Compound & Symmetry & System & Method & Result \\
\hline
In2Ga2SSe3 & Pm, #6 & - & DD-r2SCANH & calculated E_g 1.75 eV \\
La5Ir2Zn5 (100) surface & C2/m, #12 & 11.5 Å film & PBEsol & work function Φ 2.71 eV \\